DFT results

N2H4 on a-Si3N4 with 4.3 NH2 and 4.3 NH per nm², undissociated, 0.86 molecules/nm² by r2SCAN+rVV10 (remark: not checked against measurements; one small patch, and a learned potential made the glass; the surface is metastable, as it has a lower form) => electronic adsorption energy ΔE_ads, exothermic negative -0.89 eV
Si, substitutional N dopant (NSi), minimum-energy configuration at every charge state by DD-r2SCAN => isotropic elastic dipole in charge state +1 with the Fermi level at the VBM (positive for lattice expansion) -15.9 eV
VOCl3 + Si2H6 → VH(O)Cl2 + SiH3SiH2Cl (gas-phase ligand exchange) by ωB97X-D3(BJ) => V–H internuclear separation for the new bond in the first-listed product 1.59 Å, Mayer's bond order for the new vanadium-hydrogen bond in the first-listed product 0.93, net atomic charge of V in the first product by Hirshfeld partitioning 0.46 e, r(Si–Cl) for the bond formed in the second product 2.06 Å, Mayer bond order of the second product's new silicon–chlorine bond 1.11, Hirshfeld charge of the reaction-site Si atom in the second product 0.25 e
V_O defect in amorphous In-Ga-Zn oxide, In/Ga/Zn = 5/1/6, 162-atom cell, configuration 4 by DD-PBE0 + transition-state theory with r2SCAN prefactors (remark: a learned potential made the glass; not checked against measurements) => log10 of the effective defect diffusivity in cm²/s at 100 °C, Fermi level at the conduction band minimum, including trapping at charge 0 -19.2, log10 of the effective defect diffusivity in cm²/s at 200 °C, Fermi level at the conduction band minimum, including trapping at charge 0 -15.5, log10 of the effective defect diffusivity in cm²/s at 300 °C, Fermi level at the conduction band minimum, including trapping at charge 0 -13.0, log10 of the effective defect diffusivity in cm²/s at 400 °C, Fermi level at the conduction band minimum, including trapping at charge 0 -11.3
first transition state in the aqueous cleavage of the Ge-H bond of Ge(GeH3)2F-H (a cluster model of germanium) by OH⁻, 3 further explicit waters, etchant at 1 mol/L, associative path; at this point: Ge-O forms and 2 H transfers by B3LYP-D4/C-PCM => Ge-H bond distance (bond to the leaving group) 1.541 Å, magnitude of the imaginary vibrational frequency 815 cm⁻¹, length of the partially formed Ge-O bond 2.557 Å, forming bond–leaving group bond angle 79 degrees
amorphous In-Ga-Zn oxide (In:Ga:Zn = 2:1:2), O atom (bonded to 1 In, 1 Ga and 2 Zn; 2.69 Å from the defect) at interstitial H (charge +1; as a hydroxyl; nearest metals Zn at 2.4 Å, In at 2.5 Å, Ga at 2.5 Å, Ga at 2.5 Å and Zn at 2.6 Å) by r2SCAN meta-GGA (remark: such values missed their lab check; a learned potential made the glass) => oxygen-17 quadrupolar coupling C_Q -1.80 MHz, quadrupole asymmetry parameter η 0.10
electron attachment to an isolated Ni(NH2)2 molecule with dissociation into neutral Ni(NH2) and the NH2⁻ anion by r2SCAN-D4//ωB97X-D3(BJ) (remark: not checked against measurements) => 0 K thermochemical limit for the reaction 2.89 eV
formation of Al(CH3CH(CH2)CH3)I* and I* from Al(CH3CH(CH2)CH3)I2* on the Al3Ta(110) surface terminated by aluminum by r2SCAN+rVV10//rev-vdW-DF2 (remark: the same calculation in rev-vdW-DF2 missed its lab check) => activation barrier relative to the adsorbed reactant 0.33 eV, saddle-point energy with respect to the gaseous reactant -2.09 eV